DFT results

Task: estimate the DD-PBE0 on HSE06 geometries result for the (Ge_Si + S_O) complex in alpha-quartz SiO₂ (charge -1, spin 1/2, about C1 symmetry, nucleus: Ge with 3 O at 1.81 to 1.84 Å and 1 S at 2.39 Å, part of the defect and with the most spin) (remark: a lower, rearranged state exists; the sign means little, as η is near 1).
Answer: quadrupole coupling eQVzz/h of ⁷³Ge 43.3 MHz

Task: estimate the r2SCAN+rVV10 result for a C atom (in C12H33HfN4; bonded to 3 H and N; C-N 1.48 Å) of reacted Hf(NEtMe)4 (turned into C12H33HfN4 (with H from the slab, on O)) on hydroxylated (111)-oriented slab of bixbyite In₂O₃ with 3.4 bridged OH groups per nm² (coverage = 0.56/nm2) (remark: other products may be lower).
Answer: bond length C-H 1.09 Å and height above the adsorbate-free surface's top heavy atom 2.9 Å

Task: estimate the RPBE//rev-vdW-DF2 result for the reaction N2H4* → NH2NH* + H* on Ru(0001) precovered with 1.3 cod per nm² (1.59 nm² cell, cod: 1,5-cyclooctadiene) (remark: not checked against measurements).
Answer: reaction energy (each species adsorbed separately) -0.61 eV

Q: What does r2SCAN on r2SCAN+rVV10 geometries give for one He atom in a-SiOCN (11 at.% H, Si₄₀O₄₀N₁₈C₁₀H₁₄ supercell) (at one cell's bottleneck, in a ring of 8 Si, 2 C, 1 N and 5 O atoms, centred 2.14 Å from the nearest atom of the undisturbed glass, closest contact He to H 2.19 Å) (remark: not checked against measurements; the glass is a bond-switching model)?
A: The barrier to permeation (highest point of the easiest path through the glass, relative to the free gas) is 0.34 eV and the barrier to diffusion (highest point of the easiest path through the glass, relative to the lowest site) is 0.34 eV.

Q: What does r2SCAN+rVV10 give for monoclinic (P21/c) HfO2 with Sr on 6.25% of the cation sites and compensating vacancies on 3.12% of the O sites (clamped to the polar phase's (001) plane at 0% biaxial strain, in its own lowest orientation, one quasi-random Hf30Sr2O62 cell) (remark: not checked against measurements)?
A: The energy relative to the polar Pca21 film is 6.3 meV per formula unit.

Task: estimate the rev-vdW-DF2 result for CH₃CCH* → CH₂CCH* + H*, Al/Cu-terminated θ-CuAl₂(101).
Answer: C-H distance in the transition state (breaking bond) 2.00 Å, magnitude of the transition state's imaginary frequency (rigid slab) 624 cm-1, net Bader charge on the adsorbate in the transition state -2.03 e and zero-point correction to the forward barrier -0.19 eV

Q: What does DFT-PBEsol give for randomly placed Ta atoms on Cu sites in Cu (Fm-3m) (5.8 per 100 lattice sites)?
A: The shortest distance from Ta to the nearest Ta is 2.60 Å, the shortest distance from Ta to the nearest Cu is 2.54 Å and the shortest distance from Cu to the nearest Cu is 2.45 Å.

Task: estimate the HSE06 ΔSCF on r2SCAN+rVV10 geometries result for an O atom (in C5H7O2; bonded to C; accepting 2 H bonds from O) of reacted acetylacetone (enol) (split into C5H7O2 (on Ga) and H (on O)) on hydroxylated β-Ga₂O₃(010) (5.8 terminal OH/nm², 5.8 bridging OH/nm²) (coverage = 0.73/nm2) (remark: its lab check passed, but had no case like this; other products may be lower).
Answer: core-level O 1s binding energy (from the vacuum level of the adsorbate-free surface, calibrated to one measured line) 536.78 eV and core-level O 1s binding-energy shift (relative to the substrate's own line) 1.03 eV

Task: estimate the ωB97M-V/SMD//B3LYP-D4 with 12 explicit outer waters result for Hf(OH)₄(H₂O)₂ + C₆H₉NO₆ = Hf(C₆H₆NO₆)(OH)(H₂O)₃ + 2 H₂O (aqueous) (ligand, in any protonation state: nitrilotriacetate) (remark: not checked against measurements, and ωB97M-V/SMD's mean absolute error on binding constants is 2.5 log units; a structure keeps a stray imaginary mode).
Answer: log10 of the equilibrium constant at 25 °C 18.6 and standard Gibbs energy of reaction at 25 °C -106.4 kJ/mol

Task: estimate the r2SCAN+rVV10 on rescaled rev-vdW-DF2 geometries result for N migration (inward) at ScSi(010) (Sc termination) (axes c < a < b, the most weakly bound atom of an adsorbed layer of 5.2 N atoms/nm² (3 per cell), with the others left on the surface, from its most stable site up to 2.15 Å deep to that 2.15 to 4.3 Å deep) (remark: not checked against measurements; not the effective barrier, as the route passes a lower minimum that would trap the atom).
Answer: energy of the saddle point relative to the starting site (without zero-point energy) 0.69 eV

Q: What does rev-vdW-DF2 give for Si₃H₈ adsorbed on the Br-precovered (6.5 nm⁻²), Si-terminated (112) surface of tetragonal MoSi₂ (slab cell with a surface area of 1.24 nm²) (remark: the surface itself rearranges; the layer has a lower arrangement that the search missed)?
A: The longest Si-H bond length within the adsorbate is 1.50 Å and the Si-Si bond length within the adsorbate is 2.35 Å.

Q: What does PBE0-D3(BJ)//ωB97X-D3(BJ) give for the gas-phase formation of SnH₄ and SiH₃Cl from SnH₃Cl and SiH₄ via ligand exchange (remark: not checked against measurements)?
A: The activation enthalpy at 298 K (from separated reactants, singlet path) is 141.7 kJ/mol.

Task: estimate the hybrid DFT (HSE06) result for In on Hf's site next to Lu on Hf's site in monoclinic HfO2 (P21/c) (net spin 1 μB at charge -1 and 0 μB at charge -2, in a metastable form at charge -1) (remark: one charge is never the lowest (negative U); the pair isn't bound at some charges).
Answer: transition level above valence band (-1/-2) 0.69 eV and transition level below conduction band (-1/-2) 5.03 eV

Q: What does r2SCAN on r2SCAN+rVV10 geometries give for reacted Si2H6 (split into H4Si2 (on N) and 2 × H (on Al)) on bare AlN(10-10) (coverage 1.08 per nm²) (remark: other products may be lower)?
A: The shift of the vacuum level by the adsorbate (relative to the adsorbate-free surface) is 0.14 eV.

Task: estimate the HISS result for an N vacancy with added Cl near the Si₃N₄/Si(001) interface (z = 0.1 Å into Si, with z = 0 at interface 1) (remark: one site in one model; not checked against measurements).
Answer: binding energy (positive if bound) relative to a free Cl atom (charge +1 before and after) 3.52 eV, binding energy (positive if bound) relative to a free Cl atom (charge -1 before and after) 2.58 eV and binding energy (positive if bound) relative to a free Cl atom (Fermi level at the VBM of Si) 3.96 eV

Task: estimate the PBEsol on r2SCAN geometries result for vacancy-assisted iron migration in W (Pm3̄n, #223) (W-site substitutional–vacancy pair, vacancy also on the W site) (remark: the same calculation in r2SCAN missed its lab check on differences between solutes).
Answer: activation energy of diffusion with equilibrium vacancies 6.56 eV and activation energy of diffusion at a fixed vacancy concentration 2.80 eV

Q: What does RPBE at r2SCAN's lattice give for the (C_O + C_O) complex in α-Al₂O₃ (charge +1, C1 symmetry, local vibrational mode: the only one, mainly a stretch of C-C) (remark: its lab check passed, but had no case like this)?
A: The harmonic wavenumber is 1498 cm-1.

Q: What does rev-vdW-DF2 give for P(ads) on the Mo (111) facet (1.9 P atoms per nm², energetically preferred site) (remark: this method missed its lab check on pure metals)?
A: The adsorption energy (P taken from gaseous PH3 minus 3/2 H2, negative if exothermic) is -2.60 eV.

Q: What does rev-vdW-DF2 give for SiHI₂ on NiSi(111) with mixed Ni/Si termination and a dmap precoverage of 1.9 per nm² (1.54 nm² cell, dmap: 1-dimethylamino-2-propoxide) (remark: this method missed its lab check on clean surfaces; an adsorbed state may be short-lived; the layer has a lower arrangement that the search missed; the clean surface's cell may differ in width)?
A: The change in adsorption energy from the clean surface (positive if weaker) is 0.04 eV.

Task: estimate the r2SCAN+rVV10//rev-vdW-DF2 result for Si2Cl6 adsorbed on Si-terminated PtSi(011) (axes b < a < c) precovered with 3.8 PF3 per nm² (1.58 nm² cell) (remark: the same calculation in rev-vdW-DF2 missed its lab check on clean surfaces; the layer has a lower arrangement that the search missed).
Answer: adsorption energy (negative if bound) -0.56 eV and change in adsorption energy from the clean surface (positive if weaker) 0.01 eV

Task: estimate the harmonic transition-state theory on r2SCAN+rVV10//rev-vdW-DF2 result for ScI₃* → ScI₂* + I* on Al-precovered Al/Sc-terminated Al₃Sc(111) (16.4 Al/nm²) (slab cell with a surface area of 1.16 nm²) (remark: the same calculation in rev-vdW-DF2 missed its lab check on clean surfaces' barriers; the barrier may be too high, as the path starts above the reactants' lowest state; the saddle has no imaginary mode on a rigid slab; the surface itself rearranges; the saddle is mainly another motion than the bond's breaking; may be too fast, as any rise to the separated fragments isn't counted).
Answer: log10 of the reaction probability per collision from the gas (300 °C) 0.0

Q: What does rev-vdW-DF2 give for the As adatom defect in free-standing monolayer WS₂ (2H phase) (remark: not checked against measurements)?
A: The formation energy when neutral (from solid As) is 2.73 eV.

Task: estimate the PW6B95-D3(BJ)//ωB97X-D3(BJ) result for the vapor-phase conversion of PtF₆ to Pt(N(CH₃)₂)F₅ by protonolysis with HN(CH₃)₂ (byproduct HF) (remark: the same calculation in ωB97M-V missed its lab check on activation energies; spin-contaminated; strong spin-orbit coupling is left out).
Answer: activation enthalpy at 298 K (from separated reactants, singlet path) -117.2 kJ/mol

Q: What does HSE06 on r2SCAN+rVV10 geometries give for a periodic (001) heterostructure of alternating BaTiO₃ and BaZrO₃ perovskite layers (3 and 1 cation planes in turn, stress-free, space group Pmc21) (remark: not checked against measurements)?
A: The calculated band gap is 4.05 eV.